DFT results

At the DFT (r2SCAN) level, YAlWO6 (space group P312, #149) (remark: without LO-TO splitting) shows a maximum zone-center phonon frequency (no LO-TO splitting) of 828 cm-1.